According to DD-PBE0 on HSE06 geometries, fluorine incorporated on the arsenic sublattice in cubic gallium arsenide (charge +1, spin 1/2, about Cs symmetry, nucleus: As with 4 Ga at 2.45 to 2.48 Å, 2.48 Å from the atom with the most spin) (remark: this charge is never the stable one; the isotropic part lacks core polarization) has an A_iso(⁷⁵As) of 52.0 MHz and an axial hyperfine interaction parameter b for ⁷⁵As (where A∥ = a + 2b) of 10.6 MHz. At the r²SCAN on HSE06 geometries level, the complex formed by a silicon monovacancy and arsenic incorporated on the silicon sublattice in α-quartz silica in P3_221, #154 (charge 0, spin 1/2, about C1 symmetry, nucleus: As with 4 O at 1.60 to 1.73 Å, part of the defect, 3.85 Å from the atom with the most spin) (remark: the isotropic part lacks core polarization; in a test radical the isotropic part was over 25% off the all-electron value) shows an A_iso(⁷⁵As) of -0.75 MHz and an axial hyperfine interaction parameter b for ⁷⁵As (where A∥ = a + 2b) of 0.23 MHz.